First-principles data

* MgAl in R-3m, +1% uniaxial strain along [1-100]: EAM (force field) cell volume per atom 19 Å³/atom
* D03-ordered triiron aluminide: DFT-PBE cell volume per atom 12 Å³/atom
* NbTi3O8 (niobium titanium oxide) in P2/m, biaxially strained by -1% in the (010) plane: GFN1-xTB (tight binding) cell volume per atom 9 Å³/atom
* RuNiSi4 (ruthenium nickel silicide) in R-3m, at 4 gigapascals: SevenNet-0 (machine-learned potential) cell volume per atom 14 Å³/atom
* Ta2Nb3N5 (tantalum niobium nitride) in R-3m, at 20 gigapascals: PET-MAD-S 1.6 (machine-learned potential) cell volume per atom 10 Å³/atom
* rock-salt cesium bromide: MACE-MPA-0 (machine-learned potential) cell volume per atom 49 Å³/atom
* Pb4SSeTe2 in R3m, biaxially strained by +1% in the (0001) plane: SevenNet-0 (machine-learned potential) cell volume per atom 32 Å³/atom
* Cd8Se3Te5 in Pm: MACE-MPA-0+D3(BJ) (machine-learned potential) cell volume per atom 33 Å³/atom